ordered TiAuAl1.5Ga0.5 (space group Fmmm, No. 69) by MS0 (remark: doubtful: it includes the strain energy of another functional's geometry) => enthalpy of mixing ΔH_mix from the P4/mmm end members TiAuAl2 and TiAuGa2 -2.640 meV atom⁻¹